Q: What does ωB97M-V//r2SCAN+rVV10 give for the ligand transfer F* + Ga(NMe2)3 → NMe2* + GaF(NMe2)2, which hands NMe2 to a top Si atom (originally bonded to 3 O and 1 F) on F-covered α-cristobalite SiO2(101), 4.9 F per nm² (1.63 nm² cell) (remark: r2SCAN+rVV10 missed its lab check on barriers; a lower path may exist)?
A: The activation barrier (from the adsorbed state) is 0.36 eV, the transition-state energy (relative to the separated reactants) is -0.36 eV, the reverse barrier (from the adsorbed products) is 0.45 eV and the overall barrier (largest rise from any state to a later one, desorption included) is 0.71 eV.

Task: estimate the ωB97M-V//r2SCAN+rVV10 result for the reaction O-H* + Ti(NMe2)4 → O-Ti(NMe2)3* + HNMe2 (first ligand exchange) on hydroxylated hexagonal La2O3(0001) surface with 10.0 OH/nm² (1.20 nm² cell) (remark: r2SCAN+rVV10 missed its lab check on barriers).
Answer: activation barrier (from the adsorbed state) 0.34 eV, transition-state energy (relative to the separated reactants) -0.96 eV, reverse barrier (from the adsorbed products) 1.00 eV and overall barrier (largest rise from any state to a later one, desorption included) 0.34 eV

Task: estimate the RPBE//r2SCAN+rVV10 result for the ligand transfer F* + Al(CH3)3 → CH3* + AlF(CH3)2, which hands CH3 to a top Hf atom (originally bonded to 5 F and 3 O; already with 2 CH3 in place of as many F) on surface-fluorinated monoclinic HfO2(-111) (F coverage: 18.3 atoms/nm²) (1.31 nm² cell) (remark: r2SCAN+rVV10 missed its lab check on barriers; a higher saddle may lie on the way; a surface atom is also pulled from its site; the barrier may be largely the molecule's release from another site; the saddle covers only part of the step; the starting surface has a lower form; the surface is metastable, as it has a lower form).
Answer: activation barrier (from the adsorbed state) 0.64 eV, transition-state energy (relative to the separated reactants) 0.72 eV, reverse barrier (from the adsorbed products) 1.78 eV and overall barrier (largest rise from any state to a later one, desorption included) 0.72 eV

Q: What does ωB97M-V//r2SCAN+rVV10 with a CCSD(T) cluster correction give for the etch step H(g) → H (on its neighbour C), with the surface's C-C parted (the first reaction of H• near the C-C back bond of (*C)2(*CH)CH) on mono-H diamond(100)-(2×1), one H per dimer atom (1.01 nm² cell) (remark: this method missed its lab check on barriers; another bond may react more easily; semilocal DFT tends to lower or remove radicals' barriers)?
A: The activation barrier (from the adsorbed state) is 1.68 eV, the transition-state energy (relative to the separated reactants) is 1.68 eV, the reverse barrier is 0.88 eV and the overall barrier (largest rise from any state to a later one) is 1.68 eV.